Computed values

## Si(100)-(2×1) with two H atoms per dimer, one at each end, C atom (in C7H9Mn; bonded to 3 H and C) of the adsorbed product of the step Si-H* + Mn(EtCp)2 → Si-Mn(EtCp)* + EtCpH, coverage 0.85 × 10¹⁴ cm⁻²
HSE06 ΔSCF on r2SCAN+rVV10 geometries results
remark: its lab check passed, but had no case like this; the product may have lower forms
core-level C 1s binding energy (from the vacuum level of the adsorbate-free surface, calibrated to one measured line): 289.89 eV

## hydroxylated α-cristobalite SiO2(101) (single silanols, 4.9 OH/nm²), C atom (in C4H10GaO3; bonded to 2 H, O and C) of the adsorbed product of the step O-GaEt2* + O3 → O-GaEt(CH2CH2-OOOH)* (earlier: GaEt3 binds at O-H and loses Et as C2H6), coverage 0.61 × 10¹⁴ cm⁻²
HSE06 ΔSCF on r2SCAN+rVV10 geometries results
remark: its lab check passed, but had no case like this; the product may have lower forms
core-level C 1s binding energy (from the vacuum level of the adsorbate-free surface, calibrated to one measured line): 291.74 eV